DFT results

Within GGA-PBEsol, Mn impurity at the Sigma 3 (112) symmetric tilt boundary about [1-10] in bcc Mo (0.73 nm² per solute atom) (remark: the same calculation in r2SCAN missed its lab check) is found to have a segregation energy at the most stable site, relative to a substitutional site in bulk Mo (negative = favorable segregation) of -0.14 eV.